DFT results

BaSiO3 (001)/BaTe3 (101), coincidence cell 2; r2SCAN+rVV10 with HSE06 band edges; valence offset (film less substrate) -2.32 eV; conduction offset (film less substrate) 2.76 eV
FeSn (0001)/Ru (0001); r2SCAN+rVV10; work of separation 4.81 J/m²; shortest distance across 2.64 Å; contact potential -0.363 eV